Simulation summary

formula; symmetry; case; theory; remark; result
gas-phase reaction Ti(NEt2)(OMe)3 → Ti(NEt2)(OMe)2 + OMe; -; -; r2SCAN-D4//PBE0-D3(BJ); not checked against measurements; bond dissociation enthalpy at 298 K 399.0 kJ/mol
gas-phase dissociative electron attachment e⁻ + SiH2(NHtBu)2 → SiH(NHtBu)2 + H⁻; -; -; r2SCAN-D4//ωB97X-D3(BJ); not checked against measurements; thermochemical threshold energy at 0 K 3.08 eV
a Ge dangling bond (backed by two Ge and one O) near the interface of GeO2 on Ge(001); -; 0.9 Å into the Ge from interface 1, total charge 0, reaction: Ge• + H2O → Ge-OH + H; RPBE; "one path at one site in one model; the released atom ends up bonded, not free; an end point may not be fully relaxed; the path dips below its start; not checked against measurements"; energy of the initial state relative to the neutral dangling bond alone and H2O in the gas 0.78 eV
hexagonal C1 Si1; P6₃mc; C_Si at the (4,1) SF on (0001), polytype: 4H, Zhdanov order: towards the Si face, charge: 0, reference: same defect at the cubic site in bulk; r2SCAN (VASP); not checked against measurements; "site energy (0.3 Å from the fault's middle towards the cation face, in cubic stacking) 0.015 eV; site energy (2.2 Å from the fault's middle towards the anion face, in cubic stacking) 0.011 eV; site energy (2.8 Å from the fault's middle towards the cation face, in hexagonal stacking) 0.049 eV; site energy (4.7 Å from the fault's middle towards the anion face, in cubic stacking) -0.011 eV; site energy (10.4 Å from the fault's middle towards the cation face, in hexagonal stacking) 0.044 eV"
beta-Si₃N₄ (0001) surface, 6.0 NH₂/nm² + 6.0 NH/nm²; -; reaction N-H* + SiHCl3 → N-SiHCl2* + HCl (first ligand exchange), lateral cell area of 1.50 nm²; rev-vdW-DF2//r2SCAN+rVV10; not checked against measurements; "reaction energy (from the separated reactants to the separated products) -0.15 eV; reaction energy (from the separated reactants to the adsorbed products, before desorption) -0.66 eV; desorption energy of the gaseous product 0.51 eV"
reaction Rh(hfac)(CO)2(g) + 4 H2(g) → Rh(s) + 3/2 CF3CHO(g) + 5/2 CO(g) + 3/2 CH4(g) + 3/2 HF(g); -; hfac: hexafluoroacetylacetonate; CCSD(T) with measured sublimation enthalpies; -; reaction enthalpy at 298 K -1.01 eV
Mo(110) with half a monolayer of O adsorbed at three-fold hollows in a (2×1) pattern; -; I atom (bonded to Hf, and to Mo of the surface) of intact adsorbed HfI4, adsorbed at a surface density of 0.89 × 10¹⁴ per cm²; PBEsol ΔSCF on r2SCAN+rVV10 geometries; not checked against measurements; core-level I 3d5/2 binding-energy shift (relative to I bonded to Hf in gaseous HfI4, after adding the adsorbate-free surface's work function) -1.45 eV
the aqueous cleavage of the Si-N bond of SiH3-NHSiH3 (a cluster model of hydrogen-rich nitride or polysilazane) by F⁻; -; 3 further explicit waters, etchant at 1 mol/L, associative path; ωB97M-V/SMD//B3LYP-D4; "this method missed its lab check; no saddle was found, so a constrained structure stands in for it"; electronic energy of the third transition state relative to the separated reactants (Si-N breaks) 29.2 kJ/mol
model native oxide of Cu: Cu₂O(100), bridging OH coverage 5.6 per nm²; -; "reaction C6H6N* + H2 → aniline + H* at a full inhibitor layer of aniline (bound by aniline + OH* → C6H6N* + H2O; 4.2 per nm²), slab cell with a surface area of 1.43 nm²"; rev-vdW-DF2//r2SCAN+rVV10; "r2SCAN+rVV10 missed its lab check on layers' densities and losses; a higher saddle may lie on the way; a lower path may exist"; "transition-state energy (relative to the separated reactants) 1.51 eV; largest barrier from a minimum on the path itself 1.46 eV"
amorphous TiO2 with 4.1 OH per nm²; -; "reaction O-H* + Hf(NMe2)4 → O-Hf(NMe2)3* + HNMe2 (Hf(NMe2)4 = tetrakis(dimethylamido)hafnium) at a full inhibitor layer of trimethoxy(propyl)silane (bound by Si(nPr)(OMe)3 + H* → SiC5H13O2* + CH4O; 2.0 per nm²), 1.46 nm² cell, gas at 10 Pa"; transition-state theory on rev-vdW-DF2//r2SCAN+rVV10; "not checked against measurements; from a constrained structure, not a true saddle; one patch of a glass that a learned potential made; other bonds change too; the top may be a constrained point on the way into the layer; with estimated vibrations"; "log10 of the net rate per site in s⁻¹, ignoring competing reactions (150 °C) -5.8; log10 of the net rate per site in s⁻¹, ignoring competing reactions (250 °C) -5.9; log10 of the net rate per site in s⁻¹, ignoring competing reactions (350 °C) -5.9"
gaseous RhMeCl2⁻; -; doublet, anion of: dichloro(methyl)rhodium; ωB97X-D3(BJ); -; "Rh-C distance 1.991 Å; Rh-Cl distance (center to ligand) 2.307 Å; smallest C-Rh-Cl angle 93 degrees; largest C-Rh-Cl angle 94 degrees; Cl-Rh-Cl angle 172 degrees"
Ir(111), with a quarter layer of O in fcc hollows (2×2); -; C atom (bonded to 2 H, O and C) of intact adsorbed EtOH, coverage 0.98 per nm²; r2SCAN ΔSCF on r2SCAN+rVV10 geometries; not checked against measurements; "core-level C 1s binding-energy shift (relative to C bonded to 2 H, O and C in gaseous EtOH, after adding the adsorbate-free surface's work function) -0.60 eV; initial-state part of the C 1s shift (relative to C bonded to 2 H, O and C in gaseous EtOH, after adding the adsorbate-free surface's work function) 1.58 eV; final-state (screening) part of the C 1s shift (relative to C bonded to 2 H, O and C in gaseous EtOH, after adding the adsorbate-free surface's work function) -2.18 eV"